[LAK on r2SCAN geometries] amorphous InGaZnO4 of low density (4.75 g/cm³), Ga atom (bonded to 4 O; 3.08 Å from the defect) at an O vacancy (charge +2; the missing O was bonded to 2 In, 1 Ga and 1 Zn; nearest metals Ga at 2.1 Å, In at 2.2 Å, In at 2.7 Å, Zn at 2.9 Å and Ga at 3.1 Å) (remark: such values missed their lab check; a learned potential made the glass; includes a lasting rearrangement of the glass): gallium-71 quadrupolar coupling C_Q = 22.6 MHz